{"compound": "Cs₂Rb₂ZnBi₂", "space_group": "R3̄m, #166", "method": "r2SCAN+rVV10", "n-type DOS effective mass [m_0]": 0.24, "conduction-band effective DOS at 300 K [cm^-3]": 3e+18, "energy separation to the next conduction band [eV]": 1.40, "mh [m_0]": 1.5, "mdh* [m_0]": 3.4, "NV (300 K) [cm^-3]": 1.6e+20}
{"compound": "RbHgAuS₂", "space_group": "P2/c, #13", "method": "r2SCAN+rVV10", "n-type DOS effective mass [m_0]": 0.96, "conduction-band effective DOS at 300 K [cm^-3]": 2.4e+19, "energy separation to the next conduction band [eV]": 0.21, "mh [m_0]": 0.84, "mdh* [m_0]": 0.84, "NV (300 K) [cm^-3]": 1.9e+19}